Crystal & Space group & Functional & Calculated band gap E$_{g}$ [eV] \\
\hline
ZnCr4Se8 & F-43m & r2SCAN meta-GGA & 0.00 \\